DFT results

DFT-r2SCAN predicts that CaZn (Cmcm) ([100], [010] shear strain component = +3.6%) has a mean distance to the nearest neighbour of 2.838 Å, a shortest distance from Ca to its first shell of neighbours of 3.076 Å and a longest distance from Ca to its first shell of neighbours of 3.294 Å. DFT-PBEsol gives Mg7Zn (P-6m2) (+1% uniaxial deformation along [1-100], cell otherwise fixed) a mean distance to the nearest neighbour of 3.074 Å, a shortest distance from Mg to its first shell of neighbours of 3.047 Å and a longest distance from Mg to its first shell of neighbours of 3.212 Å. DFT-r2SCAN gives LaCoC2 (P4/nmm) (fixed ScCoC2 cell) a mean distance to the nearest neighbour of 1.777 Å and a mean distance from the La site to its 5 nearest neighbours of 2.387 Å. DFT-r2SCAN gives NbPt2 (Fd-3m) (fixed NbNi2 cell) a mean distance to the nearest neighbour of 2.516 Å and a mean distance from the Pt site to its 6 nearest neighbours of 2.380 Å. DFT-PBEsol gives Ti5VAg8 (Cmmm) (ε_biax = +2.4% in the (001) plane, all other strains zero) (remark: not the ground state) a mean distance to the nearest neighbour of 2.776 Å, a shortest distance from Ti to its first shell of neighbours of 2.760 Å and a longest distance from Ti to its first shell of neighbours of 3.315 Å. DFT-r2SCAN gives a two-dimensional (2D) nanosheet of Na2BrI (fixed Ag2BrI cell) a mean distance to the nearest neighbour of 2.741 Å, a height between the outermost atoms of 4.071 Å and a mean distance from the Na site to its 7 nearest neighbours of 3.049 Å. DFT-PBEsol gives GeTiO4 (C2) (remark: doubtful) a mean distance to the nearest neighbour of 1.757 Å and a β of the conventional cell of 90.89 °. DFT-r2SCAN predicts that Hg2Mg2S3Te (P4mm) (on the lattice of Hg2Cd2S3Te) has a mean distance to the nearest neighbour of 2.620 Å and a mean distance from the Mg site to its first shell of neighbours of 2.723 Å.